DFT results

α-quartz SiO2 (space group P3221), C on O's site next to interstitial Cu, net spin 2 μB at charge +1 and 1 μB at charge 0 by HSE06 hybrid DFT (remark: the spin is unsure; one vibration describes it poorly; such values missed their lab check) -> Huang–Rhys factor in charge state +1, starting from the geometry of charge state 0 51, effective vibrational quantum ħΩ at charge +1 along the generalized coordinate Q between charge states +1 and 0 15 meV, Huang–Rhys factor in charge state 0, starting from the geometry of charge state +1 85, effective vibrational quantum ħΩ at charge 0 along the generalized coordinate Q between charge states +1 and 0 13 meV, emission FWHM at 0 K for electron capture in charge state +1 0.53 eV, emission FWHM at 0 K for hole capture in charge state 0 0.49 eV